Calculations on tetragonal FeCo2Pt (I-4m2, no. 119) with EAM (force field) yield an elastic modulus C44 of 91.37 GPa, a Poisson's ratio νH in the Hill approximation of 0.385, a polycrystalline longitudinal elastic wave velocity vl of 4.389 km/s, a speed of sound (shear waves, polycrystal) of 1.900 km/s and a θD^el of 280.2 K. Calculations on a neutral vacant Mo site in trigonal LiYMo3O8 (P3m1, no. 156) (supercell size: 26 atoms) with r2SCAN meta-GGA yield a calculated width of the largest electronic gap close to EF of 0.716 eV and a calculated energy of the lowest unoccupied state relative to the highest occupied state of 0.716 eV. With GGA-PBEsol, we obtain for trigonal LiCeCu2P2(11-20) (P-3m1, no. 164) (7.9 Å thick layer) an E_surf of 1.28 J/m^2. With BEEF-vdW, we obtain for the (010) surface plane of orthorhombic Sc2Te3 (scandium(III) telluride) (Immm, no. 71) (8.7 Å thick layer) a calculated band-gap energy of 0.77 eV.